Compound; Case; Functional; Remark; Result
free pair of neutral aluminum and sulfur atoms; lowest electronic state found, head-on collision, by centre-of-mass energy; scalar-relativistic Hartree-Fock; not checked against measurements; "minimum approach distance at an energy of 1 eV 1.615 angstrom; minimum approach distance at an energy of 3 eV 1.544 angstrom; minimum approach distance at an energy of 10 eV 1.392 angstrom; minimum approach distance at an energy of 30 eV 1.171 angstrom; minimum approach distance at an energy of 100 eV 0.856 angstrom; minimum approach distance at an energy of 300 eV 0.615 angstrom"
an isolated pair of neutral Mn and Te atoms; lowest electronic state found, head-on collision, by centre-of-mass energy; scalar-relativistic PBE0; not checked against measurements; "minimum approach distance at an energy of 1 eV 1.900 angstrom; minimum approach distance at an energy of 3 eV 1.812 angstrom; minimum approach distance at an energy of 10 eV 1.634 angstrom; minimum approach distance at an energy of 30 eV 1.404 angstrom; minimum approach distance at an energy of 100 eV 1.119 angstrom; minimum approach distance at an energy of 300 eV 0.864 angstrom"
free pair of neutral gallium and tantalum atoms; lowest electronic state found, head-on collision, by centre-of-mass energy; scalar-relativistic Hartree-Fock; not checked against measurements; "minimum approach distance at an energy of 300 eV 0.881 angstrom; minimum approach distance at an energy of 1000 eV 0.658 angstrom; minimum approach distance at an energy of 3000 eV 0.4829 angstrom"
free pair of neutral palladium and bismuth atoms; lowest electronic state found, head-on collision, by centre-of-mass energy; scalar-relativistic LDA; "not checked against measurements; lacks spin-orbit coupling, which matters here"; "minimum approach distance at an energy of 1 eV 1.944 angstrom; minimum approach distance at an energy of 3 eV 1.872 angstrom; minimum approach distance at an energy of 10 eV 1.722 angstrom; minimum approach distance at an energy of 30 eV 1.525 angstrom; minimum approach distance at an energy of 100 eV 1.266 angstrom"
free pair of neutral rhodium and mercury atoms; lowest electronic state found, head-on collision, by centre-of-mass energy; scalar-relativistic Hartree-Fock; not checked against measurements; "minimum approach distance at an energy of 1 eV 2.376 angstrom; minimum approach distance at an energy of 3 eV 2.133 angstrom; minimum approach distance at an energy of 10 eV 1.848 angstrom; minimum approach distance at an energy of 30 eV 1.563 angstrom; minimum approach distance at an energy of 100 eV 1.251 angstrom; minimum approach distance at an energy of 300 eV 0.991 angstrom"
an isolated pair of neutral Cl and Hg atoms; lowest electronic state found, head-on collision, by centre-of-mass energy; scalar-relativistic LDA; not checked against measurements; "minimum approach distance at an energy of 1000 eV 0.613 angstrom; minimum approach distance at an energy of 3000 eV 0.4302 angstrom"
an isolated pair of neutral B and Au atoms; lowest electronic state found, head-on collision, by centre-of-mass energy; scalar-relativistic PBE0; not checked against measurements; "minimum approach distance at an energy of 1000 eV 0.427 angstrom; minimum approach distance at an energy of 3000 eV 0.2794 angstrom"
an isolated pair of neutral Mn and Br atoms; lowest electronic state found, head-on collision, by centre-of-mass energy; scalar-relativistic ωB97M-V; not checked against measurements; "minimum approach distance at an energy of 1000 eV 0.561 angstrom; minimum approach distance at an energy of 3000 eV 0.390 angstrom"
isolated system of two neutral fluorine atoms; lowest electronic state found, head-on collision, by centre-of-mass energy; scalar-relativistic ωB97M-V; not checked against measurements; "minimum approach distance at an energy of 1 eV 1.116 angstrom; minimum approach distance at an energy of 3 eV 1.054 angstrom; minimum approach distance at an energy of 10 eV 0.938 angstrom; minimum approach distance at an energy of 30 eV 0.793 angstrom; minimum approach distance at an energy of 100 eV 0.614 angstrom; minimum approach distance at an energy of 300 eV 0.448 angstrom"
isolated system of two neutral chlorine atoms; lowest electronic state found, head-on collision, by centre-of-mass energy; scalar-relativistic CCSD(T); not checked against measurements; "minimum approach distance at an energy of 1 eV 1.586 angstrom; minimum approach distance at an energy of 3 eV 1.516 angstrom; minimum approach distance at an energy of 10 eV 1.372 angstrom; minimum approach distance at an energy of 30 eV 1.187 angstrom; minimum approach distance at an energy of 100 eV 0.946 angstrom; minimum approach distance at an energy of 300 eV 0.683 angstrom"
free pair of neutral aluminum and phosphorus atoms; lowest electronic state found, head-on collision, by centre-of-mass energy; scalar-relativistic ωB97M-V; not checked against measurements; "minimum approach distance at an energy of 1 eV 1.680 angstrom; minimum approach distance at an energy of 3 eV 1.581 angstrom; minimum approach distance at an energy of 10 eV 1.394 angstrom; minimum approach distance at an energy of 30 eV 1.141 angstrom; minimum approach distance at an energy of 100 eV 0.833 angstrom; minimum approach distance at an energy of 300 eV 0.605 angstrom"
free pair of neutral aluminum and iodine atoms; lowest electronic state found, head-on collision, by centre-of-mass energy; scalar-relativistic CCSD(T); not checked against measurements; minimum approach distance at an energy of 3000 eV 0.3685 angstrom